Computed values

| Compound | Space group | Case | Theory | Remark | Result | lab value |
|---|---|---|---|---|---|---|
| S | P3221 | +4.5% biaxial strain in the (11-20) plane | r2SCAN meta-GGA | - | hole mass (harmonic mean over directions) 1.468 m_e | - |
| Sc2GeO5 | C2/c | +2% uniaxial strain along [010] | SG4 | doubtful | hole mass (harmonic mean over directions) 2.659 m_e | - |
| CSe2 | Pnma, #62 | - | rVV10 | - | hole mass (harmonic mean over directions) 1.029 m_e | - |
| CsKSe | P4/nmm, #129 | in the CsTlSe lattice | optB88-vdW | - | hole mass (harmonic mean over directions) 1.482 m_e | - |
| BaAl2ZrO6 | R32 | - | DFT (PBEsol) | - | hole mass (harmonic mean over directions) 1.028 m_e | - |
| C7H8N4S | P21, #4 | - | rMGGAC | - | hole mass (harmonic mean over directions) 3.702 m_e | - |
| Li3Ba2SrAsSb2 | Amm2, #38 | - | r2SCAN meta-GGA | - | hole mass (harmonic mean over directions) 0.296 m_e | - |
| NaAu3ZrTe4 | P-42m, #111 | (100) in-plane biaxial strain of -1.2% | DFT-LDA | - | hole mass (harmonic mean over directions) 0.576 m_e | - |
| LiCd2GaTe4 | I-4, #82 | - | MGGAC | - | hole mass (harmonic mean over directions) 0.382 m_e | - |
| ordered Sn1.5SiGe0.5N4 | Cm, #8 | external pressure of 5 GPa | DFT (PBEsol) | - | hole mass (harmonic mean over directions) 0.699 m_e | - |
| ZnInPTe | R3m, #160 | - | DFT-LDA | - | hole mass (harmonic mean over directions) 0.147 m_e | - |
| B5N3PAs | Imm2 | - | r2SCAN meta-GGA | doubtful | hole mass (harmonic mean over directions) 0.283 m_e | - |
| SrTaBr7 | P21/m, #11 | - | r2SCAN meta-GGA | doubtful: the cells may differ in a second way, such as a distortion that only some of them made, so their differences needn't come from the stated change | hole mass (harmonic mean over directions) 5.721 m_e | - |
| zinc-blende Si0.5Ge0.5 | - | -1% [001] uniaxial strain | rSCAN | - | hole mass (harmonic mean over directions) 0.171 m_e; energy relative to the unstrained cell 0.817 meV/atom; uniaxial stress, positive in tension -1.207 GPa | - |
| CaSb2O4 | I4/mmm | on the lattice of CaIn2O4 | r2SCAN meta-GGA | doubtful: two programs disagree under PBEsol | hole mass (harmonic mean over directions) 1.890 m_e | - |
| MnTiF6 | P-1, #2 | - | HSE06 hybrid DFT | doubtful | hole mass (harmonic mean over directions) 1.498 m_e | - |
| B4 MgSe | - | -1.5% [11-20] uniaxial strain | GLLB-SC | - | hole mass (harmonic mean over directions) 0.692 m_e | - |
| ZnAl4As4S | R3m, #160 | (0001) in-plane biaxial strain of -3.6% | r2SCAN meta-GGA | - | hole mass (harmonic mean over directions) 0.349 m_e; energy relative to the unstrained cell 32.19 meV/atom; mean in-plane stress, positive in tension -6.748 GPa | - |
| C7H6N4Te | P-1, #2 | - | optB88-vdW | doubtful | hole mass (harmonic mean over directions) 2.755 m_e | - |
| Ca2Ga2O5 | Ima2, #46 | (001) in-plane biaxial strain of +2% | r2SCAN meta-GGA | doubtful | hole mass (harmonic mean over directions) 1.047 m_e | - |
| Mg2CdI6 | C2/m, #12 | external pressure of 4 GPa | DFT-LDA | doubtful | hole mass (harmonic mean over directions) 0.732 m_e | - |
| PbMg2O3 | Immm, #71 | - | DFT (PBEsol) | - | hole mass (harmonic mean over directions) 0.441 m_e | - |
| ordered K2PtTe1.5Se0.5 | Cm, #8 | (100) in-plane biaxial strain of -0.8% | DFT (PBEsol) | - | hole mass (harmonic mean over directions) 1.421 m_e; energy relative to the unstrained cell 0.796 meV/atom; mean in-plane stress, positive in tension -0.507 GPa | - |
| ordered Ta0.5Nb0.5I3Br | C2, #5 | +0.75% [010] uniaxial strain | HSE06+D3 | doubtful | hole mass (harmonic mean over directions) 0.761 m_e | - |
| Nb3TeBr7 | P3m1, #156 | - | TASK | doubtful | hole mass (harmonic mean over directions) 3.568 m_e | - |
| Cs2PbCl4 | C2/m, #12 | - | DFT (PBEsol) | - | hole mass (harmonic mean over directions) 1.992 m_e; shear modulus (Hill average) 8.83 GPa; Young's modulus (Hill average) 22.67 GPa; Poisson's ratio (Hill average) 0.283; longitudinal speed of sound in a polycrystal 2.609 km/s | - |
| Ga2Si2O7 | C2/m, #12 | - | r2SCAN meta-GGA | - | hole mass (harmonic mean over directions) 1.622 m_e; shear modulus (Hill average) 41.32 GPa; Young's modulus (Hill average) 115.6 GPa; Poisson's ratio (Hill average) 0.399; longitudinal speed of sound in a polycrystal 7.425 km/s | - |
| CsIBr2 | P63/mmc | - | DFT (PBEsol) | - | hole mass (harmonic mean over directions) 1.805 m_e; elastic constant C11 8.27 GPa; elastic constant C12 6.27 GPa; elastic constant C13 5.83 GPa; elastic constant C33 10.01 GPa | - |
| YIrH6 | R-3m | - | DFT (PBEsol) | - | hole mass (harmonic mean over directions) 0.267 m_e | - |
| Li4RhO4 | I4/m, #87 | - | HSE06 hybrid DFT | doubtful | hole mass (harmonic mean over directions) 1.428 m_e | - |
| 15R-SiC | R3m | +2.25% shear strain between [11-20] and [1-100] | GFN1-xTB (tight binding) | - | hole mass (harmonic mean over directions) 1.020 m_e; energy relative to the unstrained cell 2.448 meV/atom; shear stress 3.087 GPa | unstrained SiC (alpha, wurtzite, P63mc): hole mass 1 m_e (300 K) |
| C14H4Se12 | P21, #4 | - | rev-vdW-DF2 | - | hole mass (harmonic mean over directions) 1.049 m_e | - |